Calculated properties

Formula & System & Theory & Remark & Ek(projectile) at t = 25.9 fs [eV] & Ek(projectile) at t = 30.1 fs [eV] & Ek(projectile) at t = 51.1 fs [eV] & Ek(projectile) at t = 58 fs [eV] & Ek(projectile) at t = 68.8 fs [eV] & Ek(projectile) at t = 96.5 fs [eV] \\
\hline
Cl-terminated Si(100)-(2×1) (one Cl per dimer atom) & one impact of a neutral 50 eV Ar atom, incident at 75° from the normal, on a line that passes 1.52 Å from Cl 1.9 Å above the top and 0.90 Å from Cl 1.9 Å above the top, slab at 0 K, depths below the host's highest atom, negative above it & r2SCAN molecular dynamics & one trajectory, not a mean & 49.83 & 49.81 & 48.46 & 43.18 & 44.86 & 41.30 \\